Computed values

Calculations on CdF2·2H2O (I-4m2, #119) (scheme: MBD-FI, parts: layers) with HSE06+TS (on r2SCAN+D4's structures) yield an exfoliation energy in HSE06+TS of 96.0 meV/Å².
Calculations on 3R-niobium disulfide (scheme: MBD-FI, parts: layers) with HSE06+TS yield an exfoliation energy in HSE06+TS of 37.8 meV/Å².
Calculations on Fe3Si4O10(OH)2 (P1) (scheme: MBD-FI, parts: layers) with HSE06+TS (on r2SCAN+U+rVV10's structures) yield an exfoliation energy in HSE06+TS of 21.8 meV/Å².
With HSE06+TS (on r2SCAN+rVV10's structures, with its gain from restacking), we obtain for B3C2N5 (P3m1) (scheme: MBD-FI, parts: layers) an exfoliation energy in HSE06+TS of 98.2 meV/Å².
Calculations on Cs12O3Te2 (R-3m) (scheme: MBD-FI, parts: layers) with HSE06+TS (on r2SCAN+rVV10's structures) (remark: unreliable with an alkali metal) yield an exfoliation energy in HSE06+TS of 53.5 meV/Å².
With HSE06+TS (on r2SCAN+rVV10's structures), we obtain for 2H-niobium diselenide (P63/mmc, #194) (scheme: MBD-FI, parts: layers) an exfoliation energy in HSE06+TS of 32.4 meV/Å².
Calculations on vanadium disulfide (R-3m, #166) (scheme: MBD-FI, parts: layers) with HSE06+TS (on r2SCAN+rVV10's structures) yield an exfoliation energy in HSE06+TS of 17.7 meV/Å².